intermetallic LaThZn$_{4}$ (space group Pmmm) (superlattice with 1/1 periodicity) was studied in r²SCAN, where its DOS within ~0.4 eV of E$_{F}$ equals 0.876 states/eV per atom.
Within WC, the nickel boride NiB (space group Pnma) is found to have a DOS within ~0.4 eV of E$_{F}$ of 0.408 states/eV per atom.
Within LDA, CoCuAs4 (space group P-1) is found to have a DOS within ~0.4 eV of E$_{F}$ of 0.306 states/eV per atom.
the tantalum tungsten nitride TaWN$_{2}$ (space group P3m1) was studied in SCAN, where its DOS within ~0.4 eV of E$_{F}$ equals 0.601 states/eV per atom.
TaInSe2 (space group P-6m2) was studied in AM05, where its DOS within ~0.4 eV of E$_{F}$ equals 0.409 states/eV per atom.
Within LDA, CGePb$_{4}$Sn$_{2}$ (space group P$\bar{4}$m2) (superlattice with 2/2 periodicity) (remark: doubtful: it relaxed to a cell whose proportions differ from the given one's by over 8%) is found to have a DOS within ~0.4 eV of E$_{F}$ of 0.279 states/eV per atom.
Within vdW-DF-C09, ordered Ta$_{0.5}$Nb$_{0.5}$W$_{2}$ (space group Cmme) (superlattice with 2/2 periodicity) is found to have a DOS within ~0.4 eV of E$_{F}$ of 0.495 states/eV per atom.
AlGaNP (space group Pm) (superlattice with 3/3 periodicity) was studied in PBE, where its DOS within ~0.4 eV of E$_{F}$ equals 0.072 states/eV per atom.